DFT results

We ran PBEsol on ScMnCo4Al2 in P4/mmm and found that its maximum zone-center phonon frequency without the nonanalytic correction is 407 cm-1.